Computed values

We ran r2SCAN+U on Mn2O4H (P2/m, No. 10) and found that its volume is 8.8 Å3/atom.
We ran hybrid DFT (HSE06) on Li2ZnB2O5 (P21/c, No. 14) and found that its ΔHf is -2.27 eV atom⁻¹.
As measured, CoO(OH) (NaHF2 type, R-3m) has a density of 4.92 g/cm³ (X-ray density, X-ray powder diffraction). We ran r2SCAN+rVV10 on CoO(OH) (Pna21) (no spin) and found that its crystallographic density Dx is 5.66 g/cm³ and its atomization energy per atom is 4.54 eV atom⁻¹.
When WFe2Be (Fm-3m, No. 225) is calculated with DFT (PBEsol), the crystallographic density Dx is 11.54 g/cm³ and the density of states at the Fermi level is 0.05 per eV per atom.
We ran DFT (r2SCAN) on CsCrF3 (P3121, No. 152) and found that its magnetic moment is 0.80 μ_B/atom.
When HfGe2O6 (P42/mnm, No. 136) is calculated with DFT (r2SCAN), the magnetic moment is 0.00 μ_B/atom.
Measurements on Tl3PS4 (K3PS4 type, Pnma) find a density of 6.04 g/cm³ (X-ray density, X-ray diffraction). When Tl3PS4 (P63, No. 173) is calculated with DFT (r2SCAN), the crystallographic density Dx is 5.32 g/cm³, the energy above the convex hull of competing phases is 19 meV atom⁻¹ and the atomization energy per atom is 3.19 eV atom⁻¹.
When PbO (β (yellow)) is measured, the formation enthalpy is -51.94 kcal/mol (298 K). We ran HSE06+D3 on PbO (Pmn21, No. 31) and found that its ΔHf is -1.01 eV atom⁻¹.
When In3AlN4 (Pmn21, No. 31) (start: r²SCAN) is calculated with G0W0@r2SCAN, the lowest direct Eg^QP (G0W0 from r2SCAN) is 1.75 eV and the r2SCAN-based G0W0 direct–fundamental gap difference is 0.00 eV.
We ran DFT (r2SCAN) on Lu2H2TeSe (Pmc21, No. 26) and found that its theoretical band gap Eg is 1.84 eV.
We ran DFT (r2SCAN) on CoIr (P4/mmm) and found that its magnetization μ_0M (r2SCAN) is 0.00 T.
When Zr2Cu6P5 (R-3m, No. 166) is calculated with DFT (r2SCAN), the ΔHf is -0.58 eV atom⁻¹.
We ran DFT (PBE) on Na6LiF7 (R-3, No. 148) and found that its crystallographic density Dx is 2.66 g/cm³ and its atomization energy per atom is 3.88 eV atom⁻¹.
We ran DFT (PBE) on LaFeSb2 (P4/nmm, No. 129) and found that its volume is 25.1 Å3/atom.
We ran r2SCAN+rVV10 on CoSI (F-43m, No. 216) and found that its theoretical band gap Eg is 0.84 eV.
When MnNi4Pt (Amm2, No. 38) is calculated with DFT (r2SCAN), the magnetic moment is 1.15 μ_B/atom.
When Tl2Mn(PO4)2(OH)2 (P21/c, No. 14) is calculated with r2SCAN+U, the ΔHf is -1.78 eV atom⁻¹.
We ran GW (G0W0@r2SCAN) on Os2SbAsTe2 (P-1, No. 2) (start: r²SCAN) and found that its theoretical band gap Eg is 1.27 eV.
We ran r2SCAN, on the structure from HSEsol, of the electrons alone, at long wavelengths on Na2Be2AsP (P4mm) and found that its index of refraction computed with r²SCAN is 2.638 and its birefringence calculated with r²SCAN is 0.307.
We ran r2SCAN+U on Ni2GaOF5 (Pca21, No. 29) and found that its crystallographic density Dx is 5.14 g/cm³ and its energy above the convex hull of competing phases is 17 meV atom⁻¹.
When Co2Ni (Pnma, No. 62) is calculated with DFT (r2SCAN), the volume is 10.6 Å3/atom.
We ran r2SCAN+U on RbCoBr3 (Pm-3m, No. 221) and found that its theoretical band gap Eg is 2.29 eV.
We ran DFT (r2SCAN) on Fe4Pt (I4/m, No. 87) and found that its magnetic moment is 2.38 μ_B/atom.
We ran rev-vdW-DF2 on Lu2SbSe3I3 (Cm) and found that its ΔHf is -1.15 eV atom⁻¹.